DFT results

Rb2Th(AsO4)2 in P21/c
functional: r2SCAN+rVV10
shear modulus μ: 33 GPa
tensile modulus: 83 GPa

KMgAs in P4/nmm
functional: r²SCAN
shear modulus μ: 20 GPa
tensile modulus: 49 GPa

trigonal Hf2 O1 Zr2 in P-3m1
functional: r²SCAN
shear modulus μ: 53 GPa
tensile modulus: 139 GPa

SiP in C2/m
functional: r2SCAN+rVV10
shear modulus μ: 25 GPa
tensile modulus: 60 GPa

ikunolite (Bi4S3) in R-3m
functional: r2SCAN+rVV10
shear modulus μ: 16 GPa
tensile modulus: 42 GPa

tetragonal Br4 Te1 Tl2 in I4/mmm
functional: r2SCAN+rVV10
shear modulus μ: 9 GPa
tensile modulus: 22 GPa

orthorhombic Mn1 Mo1 P1 in Pnma
functional: r²SCAN
shear modulus μ: 107 GPa
tensile modulus: 273 GPa

orthorhombic Co1 P1 Ti1 in Pnma
functional: r²SCAN
shear modulus μ: 142 GPa
tensile modulus: 352 GPa

triclinic O8 P2 Sr1 Zr1 in P-1
functional: r²SCAN
shear modulus μ: 47 GPa
tensile modulus: 116 GPa

Na2NiSe2 in Cmc21
functional: r²SCAN
shear modulus μ: 17 GPa
tensile modulus: 44 GPa

CuHg2GaS4 in I-4
functional: r²SCAN
shear modulus μ: 24 GPa
tensile modulus: 65 GPa

K4Mg3H10 in I4/mmm
functional: r²SCAN
shear modulus μ: 25 GPa
tensile modulus: 59 GPa